Relaxed structures from a DFT study of these cases:
- the reaction Sn* + F* + HI(g) → SnI* + HF(g) at a top Sn atom (originally bonded to 5 O and 1 F) on fluorinated rutile SnO2(110), with 9.3 F per nm²
- the reaction SnI* + 3 F* → Sn vacancy + SnF3I(g) at a top Sn atom (originally bonded to 5 O and 1 F) on fluorinated rutile SnO2(110), with 9.3 F per nm²
- the reaction Sn* + 4 F* → Sn vacancy + SnF4(g) at a top Sn atom (originally bonded to 5 O and 1 F) on fluorinated rutile SnO2(110), with 9.3 F per nm²
- the reaction Sn* + 4 F* + HI(g) → Sn vacancy + SnF3I(g) + HF(g) at a top Sn atom (originally bonded to 5 O and 1 F) on fluorinated rutile SnO2(110), with 9.3 F per nm²
- the reaction Sn* + F* + SiI4(g) → SnI* + SiFI3(g) at a top Sn atom (originally bonded to 5 O and 1 F) on fluorinated rutile SnO2(110), with 9.3 F per nm²
- the reaction Sn* + 4 F* + SiI4(g) → Sn vacancy + SnF3I(g) + SiFI3(g) at a top Sn atom (originally bonded to 5 O and 1 F) on fluorinated rutile SnO2(110), with 9.3 F per nm²
- a top Sn atom (originally bonded to 5 O and 1 F) carrying 1 I (the surface has 1 F fewer) on fluorinated rutile SnO2(110), with 9.3 F per nm²

They can include metastable forms and reference structures, such as a clean host or a free molecule. Learned potentials proposed many of the starting structures, and made any amorphous part.

A slab (F23IO84Sn48), relaxed in r2SCAN+rVV10 with the first 78 atoms held:
156
Lattice="11.7086 0 0 4.0184 10.9974 0 0 0 35" pbc="T T F"
F 2.622 1.834 6.001
F 5.241 3.667 6.001
F 7.865 5.499 6.001
F 10.487 7.33 6.001
F 13.108 9.16 6
F 4.019 10.996 6
F 7.162 0.92 6.77
F 9.783 2.751 6.77
F 12.404 4.586 6.769
F 3.317 6.419 6.77
F 5.939 8.251 6.77
F 8.559 10.085 6.769
Sn 11.705 0.003 7.896
Sn 2.618 1.837 7.897
Sn 5.239 3.67 7.898
Sn 7.86 5.502 7.898
Sn 10.481 7.336 7.897
Sn 13.102 9.168 7.897
O 9.626 0.187 8.003
O 4.697 1.655 8.011
O 12.247 2.02 8.004
O 7.318 3.487 8.01
O 3.159 3.853 8.006
O 9.939 5.321 8.011
O 5.781 5.686 8.006
O 12.56 7.154 8.012
O 8.402 7.519 8.005
O 3.473 8.987 8.01
O 11.023 9.352 8.005
O 6.094 10.82 8.011
Sn 5.851 0.004 8.1
Sn 8.472 1.837 8.101
Sn 11.093 3.67 8.098
Sn 13.714 5.503 8.1
Sn 4.627 7.336 8.1
Sn 7.248 9.169 8.099
O 7.161 0.921 9.353
O 9.782 2.755 9.352
O 12.402 4.587 9.352
O 3.316 6.42 9.352
O 5.937 8.254 9.352
O 8.558 10.087 9.352
O 11.704 0.006 9.982
O 2.617 1.838 9.983
O 5.239 3.671 9.983
O 7.86 5.503 9.983
O 10.481 7.336 9.983
O 13.102 9.17 9.983
Sn 1.308 0.92 11.277
Sn 3.929 2.753 11.277
Sn 6.55 4.586 11.278
Sn 9.171 6.419 11.278
Sn 11.792 8.252 11.277
Sn 14.413 10.085 11.277
O 9.217 0.772 11.363
Sn 7.162 0.921 11.416
O 5.106 1.071 11.364
O 11.839 2.604 11.364
Sn 9.783 2.753 11.415
O 7.727 2.903 11.363
O 2.751 4.437 11.364
Sn 12.404 4.586 11.414
O 10.348 4.736 11.364
O 5.373 6.27 11.362
Sn 3.317 6.42 11.415
O 12.969 6.569 11.362
O 7.994 8.103 11.363
Sn 5.938 8.252 11.415
O 3.882 8.402 11.363
O 10.614 9.936 11.362
Sn 8.559 10.085 11.415
O 6.503 10.235 11.362
O 11.706 0.004 12.594
O 2.618 1.837 12.595
O 5.239 3.671 12.595
O 7.86 5.504 12.595
O 10.482 7.336 12.595
O 13.102 9.169 12.594
O 7.162 0.921 13.463
O 9.775 2.749 13.456
O 12.405 4.588 13.45
O 3.317 6.42 13.453
O 5.937 8.252 13.451
O 8.566 10.091 13.456
Sn 11.705 0.005 14.63
Sn 2.618 1.837 14.63
Sn 5.239 3.67 14.632
Sn 7.861 5.503 14.631
Sn 10.481 7.337 14.63
Sn 13.102 9.169 14.631
O 9.649 0.153 14.688
O 4.674 1.689 14.689
O 12.271 1.987 14.68
O 7.294 3.521 14.689
O 3.183 3.82 14.683
O 9.916 5.354 14.68
O 5.804 5.653 14.684
O 12.537 7.187 14.683
O 8.425 7.485 14.681
O 3.45 9.02 14.683
O 11.048 9.319 14.689
O 6.071 10.852 14.68
Sn 5.859 0.01 14.792
Sn 8.464 1.832 14.792
Sn 11.092 3.669 14.761
Sn 13.714 5.503 14.769
Sn 4.627 7.336 14.77
Sn 7.25 9.17 14.762
O 7.162 0.921 16.108
O 9.788 2.757 16.061
O 12.403 4.586 16.06
O 3.316 6.42 16.064
O 5.938 8.253 16.06
O 8.554 10.082 16.062
O 11.708 0.005 16.691
O 2.616 1.837 16.691
O 5.238 3.672 16.694
O 7.861 5.505 16.691
O 10.48 7.334 16.691
O 13.104 9.168 16.694
Sn 1.307 0.921 17.944
Sn 3.925 2.754 17.94
Sn 6.55 4.59 17.941
Sn 9.171 6.42 17.944
Sn 11.791 8.249 17.94
Sn 14.416 10.085 17.94
O 9.255 0.745 18.042
O 5.068 1.098 18.042
O 11.868 2.574 18.032
O 7.714 2.948 18.042
O 2.775 4.406 18.039
O 10.33 4.775 18.033
O 5.394 6.237 18.039
O 12.947 6.602 18.039
O 8.012 8.065 18.033
O 3.858 8.434 18.039
O 10.627 9.891 18.042
O 6.473 10.265 18.032
Sn 9.791 2.76 18.137
Sn 12.406 4.588 18.145
Sn 3.316 6.42 18.148
Sn 5.936 8.252 18.145
Sn 8.55 10.08 18.137
Sn 7.162 0.921 18.244
F 0.001 0.002 19.276
F 2.613 1.84 19.276
F 5.236 3.674 19.272
F 7.859 5.509 19.276
F 10.482 7.331 19.276
F 13.105 9.165 19.272
F 9.838 2.793 20.037
F 12.412 4.592 20.044
F 3.316 6.42 20.047
F 5.929 8.248 20.044
F 8.503 10.046 20.037
I 7.162 0.921 20.924
